First-principles data

1. (001)-oriented FeB-type LaSi surface (Pnma, no. 62), 6.0 Å slab: DFT (PBEsol) computed bandgap 0.00 eV [experiment: bulk LaSi (Pnma): band gap = 0 eV (metallic, no gap)]
2. rhombohedral Ag6Pd7 (R-3m, no. 166): HSE12s (remark: doubtful) average DOS within approximately ±0.4 eV of the Fermi level 0.358 states/eV per atom
3. rhombohedral AlGa4As4Sb (R3m, no. 160), zinc dopant on an aluminum site, site fraction 1/4: DFT (PBEsol) energy of substitution 0.68 eV
4. TaGeSb, (100)-oriented slab, film thickness ~7 Å, plane indexed on the ordered lattice, Nb replacing the outermost Ta atoms: DFT (LDA) average DOS within approximately ±0.2 eV of the Fermi level 0.813 states/eV per atom
5. (110)-oriented tetragonal HfS surface (I4_1md, no. 109), 3.6 Å slab: hybrid DFT (HSE06) (remark: doubtful) electron work function 2.92 eV
6. tetragonal Ag2Zr (I4/mmm, no. 139), titanium dopant on a zirconium site, site fraction 1/9: DFT (r2SCAN) energy of substitution 0.18 eV
7. BeTl2SiTe4 (I-42m): PET-OMat-S (machine-learned potential) formation enthalpy -0.26 eV atom⁻¹
8. (11-20)-oriented rhombohedral AlGa4As3Sb2 surface (R3m, no. 160), 6.2 Å slab: DFT (PBEsol) surface energy 0.62 J/m²
9. langasite-type Fe3Sr3Si2SbO14, zinc dopant on an iron site, site fraction 1/6: DFT (PBEsol) (remark: not the ground state; doubtful: two programs disagree under PBEsol) energy of substitution -0.12 eV
10. CaYSe2F (P4/nmm), (100) surface, 5.9 Å film: DFT (PBEsol) (remark: doubtful: the cell's symmetry or starting geometry may have kept it from a lower structure) ionisation energy 4.83 eV
11. monoclinic Ga7SeN8 (Cm, no. 8), middle dopant–dopant configuration: hybrid DFT (HSE06) shortest Se···Se pair distance d_min 3.845 Å
12. TaHfS2Se2, 2D sheet: HISS (remark: doubtful: a missing or small moment may come from starting with too little spin, or none) computed HOMO-LUMO energy gap ΔE_HL 0.000 eV
13. monoclinic Ni4Pd3IrSi8 (Cm, no. 8), neutral carbon interstitial, 32-site supercell: hybrid DFT (HSE06) average DOS within approximately ±0.4 eV of the Fermi level 0.210 states/eV per atom
14. (11-20)-oriented rhombohedral V2CGe surface (R3m, no. 160), 7.4 Å slab: DFT (r2SCAN) (remark: doubtful: the cells may be in different spin or electronic states, so their differences needn't come from the stated change) surface energy 2.45 J/m²
15. HfNb2Ge, (001) film, about 8 Å thick (on the ordered crystal's own axes): DFT (PBEsol) average DOS within approximately ±0.2 eV of the Fermi level 0.929 states/eV per atom
16. Ag7Cu (P4/mmm), (110) surface, 8.1 Å film: DFT (r2SCAN) electron work function 4.08 eV